{"compound": "tetragonal barium titanate", "space_group": "#99", "system": "Ga_Ti, atoms exchanged with reservoirs of the pure elements", "method": "DFT-HSE06", "remark": "the perfect host is probably unstable at 0 K; a hybrid suits this metal reservoir poorly; not checked against measurements", "defect formation enthalpy with the Fermi energy at midgap [eV]": 5.12, "preferred defect charge q with the electron chemical potential at mid-gap [e]": -1, "formation energy in the +1 charge state with the Fermi level at the valence band maximum [eV]": 6.03, "formation energy in the -1 charge state with the Fermi level at the valence band maximum [eV]": 6.81}
{"compound": "zinc-blende gallium arsenide", "space_group": "#216", "system": "Be_Ga, atoms exchanged with reservoirs of the pure elements", "method": "rev-vdW-DF2 with HSE06 band edges", "remark": "not checked against measurements", "defect formation enthalpy with the Fermi energy at midgap [eV]": 0.08, "preferred defect charge q with the electron chemical potential at mid-gap [e]": -1}
{"compound": "corundum-type gallium oxide", "system": "W_Ga, atoms exchanged with reservoirs of the pure elements", "method": "r2SCAN with HSE06 band edges", "remark": "not checked against measurements", "defect formation enthalpy with the Fermi energy at midgap [eV]": -0.80, "preferred defect charge q with the electron chemical potential at mid-gap [e]": 3}
{"compound": "zinc-blende silicon carbide", "system": "Sr_Si, atoms exchanged with reservoirs of the pure elements", "method": "rev-vdW-DF2 with HSE06 band edges", "remark": "not converged with the cell's size; not checked against measurements", "defect formation enthalpy with the Fermi energy at midgap [eV]": 7.65, "preferred defect charge q with the electron chemical potential at mid-gap [e]": 0.00}
{"compound": "C", "space_group": "Fd-3m", "system": "interstitial As, with the pure elements as reservoirs", "method": "r2SCAN with HSE06 band edges", "remark": "a lower state may be missing; not converged with the cell's size; not checked against measurements", "defect formation enthalpy with the Fermi energy at midgap [eV]": 21.06, "preferred defect charge q with the electron chemical potential at mid-gap [e]": 1}
{"compound": "monoclinic arsenic triselenide", "system": "N_Se, Wyckoff 4e, CN = 2 (As), ⟨d⟩ = 2.41 Å, μ = μ(pure element) for each species", "method": "r2SCAN+rVV10 with HSE06 band edges", "remark": "not checked against measurements", "defect formation enthalpy with the Fermi energy at midgap [eV]": 1.63, "preferred defect charge q with the electron chemical potential at mid-gap [e]": -1}
{"compound": "rutile germanium dioxide", "space_group": "#136", "system": "As_O, atoms exchanged with reservoirs of the pure elements", "method": "rev-vdW-DF2 with HSE06 band edges", "remark": "an unsure finite-size correction; not checked against measurements", "defect formation enthalpy with the Fermi energy at midgap [eV]": 6.61, "preferred defect charge q with the electron chemical potential at mid-gap [e]": 5}
{"compound": "α-alumina", "system": "Ag_Al, atoms exchanged with reservoirs of the pure elements", "method": "DFT-HSE06", "remark": "not checked against measurements", "defect formation enthalpy with the Fermi energy at midgap [eV]": 8.94, "preferred defect charge q with the electron chemical potential at mid-gap [e]": -2, "formation energy in the +2 charge state with the Fermi level at the valence band maximum [eV]": 8.25, "formation energy in the +1 charge state with the Fermi level at the valence band maximum [eV]": 9.05, "formation energy in the 0 charge state with the Fermi level at the valence band maximum [eV]": 10.44, "formation energy in the -1 charge state with the Fermi level at the valence band maximum [eV]": 13.33}
{"compound": "zinc-blende indium arsenide", "space_group": "#216", "system": "Li_i, atoms exchanged with reservoirs of the pure elements", "method": "r2SCAN+rVV10 with HSE06 band edges", "remark": "a lower state may be missing; not checked against measurements", "defect formation enthalpy with the Fermi energy at midgap [eV]": -1.21, "preferred defect charge q with the electron chemical potential at mid-gap [e]": 1}
{"compound": "alpha-tin monoxide", "system": "P_i, atoms exchanged with reservoirs of the pure elements", "method": "r2SCAN+rVV10 with HSE06 band edges", "remark": "an unsure finite-size correction; a lower state may be missing; not checked against measurements", "defect formation enthalpy with the Fermi energy at midgap [eV]": 2.35, "preferred defect charge q with the electron chemical potential at mid-gap [e]": -1}
{"compound": "c-silicon", "system": "Cu_Si, atoms exchanged with reservoirs of the pure elements", "method": "DFT-HSE06", "remark": "not checked against measurements", "defect formation enthalpy with the Fermi energy at midgap [eV]": 2.71, "preferred defect charge q with the electron chemical potential at mid-gap [e]": -1, "formation energy in the +1 charge state with the Fermi level at the valence band maximum [eV]": 2.56, "formation energy in the 0 charge state with the Fermi level at the valence band maximum [eV]": 2.77, "formation energy in the -1 charge state with the Fermi level at the valence band maximum [eV]": 3.28, "formation energy in the -2 charge state with the Fermi level at the valence band maximum [eV]": 4.25}
{"compound": "CuAu-I Ga0.5Al0.5As", "system": "Gd_Ga, ordered structure, atoms exchanged with the bulk elements", "method": "DFT-HSE06", "remark": "the guest's 4f shell is frozen; not checked against measurements", "defect formation enthalpy with the Fermi energy at midgap [eV]": -0.36, "preferred defect charge q with the electron chemical potential at mid-gap [e]": 0.00, "formation energy in the 0 charge state with the Fermi level at the valence band maximum [eV]": -0.36}
{"compound": "anatase (titanium dioxide)", "system": "Pt_Ti, atoms exchanged with reservoirs of the pure elements", "method": "rev-vdW-DF2 with HSE06 band edges", "remark": "not checked against measurements", "defect formation enthalpy with the Fermi energy at midgap [eV]": 8.95, "preferred defect charge q with the electron chemical potential at mid-gap [e]": 0.00}
{"compound": "wurtzite zinc oxide", "system": "N_O, atoms exchanged with reservoirs of the pure elements", "method": "DFT-HSE06", "remark": "not checked against measurements", "defect formation enthalpy with the Fermi energy at midgap [eV]": 5.08, "preferred defect charge q with the electron chemical potential at mid-gap [e]": 0.00, "formation energy in the +1 charge state with the Fermi level at the valence band maximum [eV]": 4.69, "formation energy in the 0 charge state with the Fermi level at the valence band maximum [eV]": 5.08, "formation energy in the -1 charge state with the Fermi level at the valence band maximum [eV]": 6.45}
{"compound": "zinc-blende cadmium sulfide", "space_group": "#216", "system": "B_Cd, atoms exchanged with reservoirs of the pure elements", "method": "DFT-HSE06", "remark": "not checked against measurements", "defect formation enthalpy with the Fermi energy at midgap [eV]": 1.67, "preferred defect charge q with the electron chemical potential at mid-gap [e]": 1, "formation energy in the +1 charge state with the Fermi level at the valence band maximum [eV]": 0.62}
{"compound": "HfSiO4", "space_group": "I41/amd", "system": "Cl on O's site, with the pure elements as reservoirs", "method": "DFT-HSE06", "remark": "not checked against measurements", "defect formation enthalpy with the Fermi energy at midgap [eV]": 5.06, "preferred defect charge q with the electron chemical potential at mid-gap [e]": 1, "formation energy in the +1 charge state with the Fermi level at the valence band maximum [eV]": 1.45, "formation energy in the -1 charge state with the Fermi level at the valence band maximum [eV]": 11.66}
{"compound": "orthorhombic hafnium oxide", "space_group": "#29", "system": "Cd_Hf, atoms exchanged with reservoirs of the pure elements", "method": "rev-vdW-DF2 with HSE06 band edges", "remark": "not checked against measurements", "defect formation enthalpy with the Fermi energy at midgap [eV]": 7.21, "preferred defect charge q with the electron chemical potential at mid-gap [e]": -2}
{"compound": "B3 aluminum antimonide", "system": "Be_Al, atoms exchanged with reservoirs of the pure elements", "method": "r2SCAN+rVV10 with HSE06 band edges", "remark": "not checked against measurements", "defect formation enthalpy with the Fermi energy at midgap [eV]": 0.57, "preferred defect charge q with the electron chemical potential at mid-gap [e]": -1}
{"compound": "wurtzite CdSe", "space_group": "P63mc", "system": "interstitial Ru, with the pure elements as reservoirs", "method": "r2SCAN+rVV10 with HSE06 band edges", "remark": "a lower state may be missing; not checked against measurements", "defect formation enthalpy with the Fermi energy at midgap [eV]": 3.09, "preferred defect charge q with the electron chemical potential at mid-gap [e]": 2}
{"compound": "cubic yttrium oxide", "system": "Mg_i, atoms exchanged with reservoirs of the pure elements", "method": "r2SCAN with HSE06 band edges", "remark": "a lower state may be missing; not checked against measurements", "defect formation enthalpy with the Fermi energy at midgap [eV]": -0.12, "preferred defect charge q with the electron chemical potential at mid-gap [e]": 2}
{"compound": "cuprite (cuprous oxide)", "system": "P_Cu, atoms exchanged with reservoirs of the pure elements", "method": "rev-vdW-DF2 with HSE06 band edges", "remark": "not checked against measurements", "defect formation enthalpy with the Fermi energy at midgap [eV]": 0.75, "preferred defect charge q with the electron chemical potential at mid-gap [e]": -1}
{"compound": "α-molybdenum ditelluride", "system": "Ti_Mo, atoms exchanged with reservoirs of the pure elements", "method": "DFT-HSE06", "remark": "a hybrid suits this metal reservoir poorly; not checked against measurements", "defect formation enthalpy with the Fermi energy at midgap [eV]": -0.94, "preferred defect charge q with the electron chemical potential at mid-gap [e]": -1, "formation energy in the 0 charge state with the Fermi level at the valence band maximum [eV]": -0.68, "formation energy in the -1 charge state with the Fermi level at the valence band maximum [eV]": -0.33, "formation energy in the -2 charge state with the Fermi level at the valence band maximum [eV]": 0.40}
{"compound": "2H-molybdenum diselenide", "system": "C_Mo, atoms exchanged with reservoirs of the pure elements", "method": "r2SCAN+rVV10 with HSE06 band edges", "remark": "not checked against measurements", "defect formation enthalpy with the Fermi energy at midgap [eV]": 7.27, "preferred defect charge q with the electron chemical potential at mid-gap [e]": -1}
{"compound": "cubic ordered In0.75Al0.25As", "space_group": "#215", "system": "Si_Al, ordered structure, atoms exchanged with the bulk elements", "method": "r2SCAN+rVV10 with HSE06 band edges", "remark": "not checked against measurements", "defect formation enthalpy with the Fermi energy at midgap [eV]": 1.12, "preferred defect charge q with the electron chemical potential at mid-gap [e]": 1}